Compound	Space group	System	Functional	Theoretical bandgap [eV]
LiMnF4(010) slab	P2_1/c	9.3 Å thin film	HSE	4.0
D019 WIr3(10-10) slab	P6_3/mmc	14.3 Å thin film	GGA-PBEsol	0.0
Ca2WO5	C2	-	mBEEF	4.0
BaSr2Mg2In2(11-20) slab	R-3m	10.4 Å thin film	r²SCAN	0.0